Simulation summary

Compound & Symmetry & System & Theory & Remark & Result \\
\hline
palladium interstitial in amorphous TiN & - & atom relaxed after insertion at the largest voids, unweighted mean over sites & r²SCAN & not checked against measurements; a learned potential made the glass; the glass settled further at some sites & solution energy (against bulk Pd) 0.06 eV \\
Pt & Fm-3m & O trapped at a vacancy, O next to 3 Pt, including the vacancy's formation, O taken from O2 gas & RPBE on rescaled r²SCAN geometries & not checked against measurements; run without spin, though r2SCAN would give the crystal moments & solution energy (without zero-point energy) 1.35 eV; solution energy (with zero-point energy from r2SCAN) 1.39 eV \\
borophosphosilicate glass (BPSG) with 3 B and 2 P atoms per 14 Si atoms (Si$_{28}$B$_{6}$P$_{4}$O$_{75}$ cell) & - & one H2 molecule, deepest energy well in a single cell, centered 2.86 Å from the closest atom of the undisturbed matrix, with a closest contact of 2.84 Å between H and B & PBE0-D3(BJ) on r²SCAN+rVV10 geometries & not checked against measurements; the glass is a bond-switching model & solution energy (from the free gas, negative if bound) -0.15 eV \\
NiSi & Pnma & Y on Si's site & optB86b-vdW on r²SCAN geometries & not checked against measurements & solution energy (against bulk Y and bulk Si) 0.97 eV \\
CuAl2 & I4/mcm & S trapped at a vacancy of Al, S next to 4 Al and 2 Cu, including the vacancy's formation, S taken from S2 gas, removed Al referred to the pure element & r²SCAN & not checked against measurements & solution energy (without zero-point energy) -0.15 eV; solution energy (with zero-point energy) -0.13 eV \\
molybdenum disilicide & I4/mmm & Si-site Sn & RPBE on r²SCAN geometries & not checked against measurements; may not be converged with the cell's size & solution energy (against bulk Sn and bulk Si) 2.05 eV \\
porous organosilicate glass (SiCOH) with a CH3:Si ratio of 2:3 (Si$_{27}$C$_{18}$O$_{45}$H$_{54}$ model) & - & one HF molecule, deepest energy well in a single cell, centered 2.62 Å from the closest atom of the undisturbed matrix, with a closest contact of 1.66 Å between H and O & r²SCAN on r²SCAN+rVV10 geometries & not checked against measurements; the glass is a bond-switching model & solution energy (from the free gas, negative if bound) -0.41 eV \\
a-C:H with a hydrogen content of 36 at.% (simulation cell C$_{96}$H$_{54}$) & - & one NH3 molecule, at the minimum-energy site of one simulation cell, centre 2.31 Å from the closest atom of the guest-free glass, closest contact H···H = 2.04 Å & r²SCAN on r²SCAN+rVV10 geometries & not checked against measurements; the glass is a bond-switching model; for the intact gas, which may also react with the glass & solution energy (from the free gas, negative if bound) -0.11 eV \\
divanadium nitride & P$\bar{3}$1m & N-site Co, most favorable crystallographically distinct site, rich conditions limited only by the pure elements or spontaneous vacancies, no other intermetallics or compounds included & PBEsol on r²SCAN geometries & not checked against measurements & solution energy (V-rich, Co from bulk Co) 2.22 eV; solution energy (N-rich, Co from bulk Co) 5.59 eV \\
lead interstitial in amorphous Al$_{2}$O$_{3}$ & - & total cell charge 0, mean over cells of the lowest-energy site & HSE06 on r²SCAN geometries & not checked against measurements; a learned potential made the glass; charge or spin leaves the guest in some cells & solution energy (against a free Pb atom) 0.71 eV \\
scandium trialuminide & Pm$\bar{3}$m & S bound to the Al vacancy, S coordinated by 8 Al and 4 Sc, vacancy formation energy included, S from H$_{2}$S releasing H$_{2}$, removed Al referenced to elemental Al & r²SCAN & not checked against measurements & solution energy (without zero-point energy) 0.87 eV; solution energy (with zero-point energy) 0.77 eV \\
low-density amorphous SiO$_{2}$ network & - & one CO2 molecule, deepest energy well in a single cell, centered 3 Å from the closest atom of the undisturbed matrix, with a closest contact of 3.01 Å between C and O & rev-vdW-DF2 on r²SCAN+rVV10 geometries & not checked against measurements; the glass is a bond-switching model & solution energy (from the free gas, negative if bound) -0.37 eV \\
an extra Rh atom in amorphous TiN & - & relaxed from the largest voids, mean over sites & RPBE on r²SCAN geometries & not checked against measurements; a learned potential made the glass & solution energy (against bulk Rh) 0.61 eV \\
TiAl3 & I4/mmm & Zr on Al's site, the lowest of the inequivalent sites & r²SCAN & not checked against measurements & solution energy (against bulk Zr and bulk Al) 0.51 eV \\
tungsten disilicide & I4/mmm & W-site Co & RPBE on r²SCAN geometries & not checked against measurements; may not be converged with the cell's size; the lone guest isn't fully relaxed & solution energy (against bulk Co and bulk W) 1.43 eV \\
W & Im-3m & interstitial O, most stable site, O next to 4 W, O taken from H2O with release of H2 & r²SCAN+rVV10 on rescaled r²SCAN geometries & the same calculation in r2SCAN missed its lab check on heats of solution & solution energy (without zero-point energy) 3.29 eV; solution energy (with zero-point energy from r2SCAN) 3.11 eV \\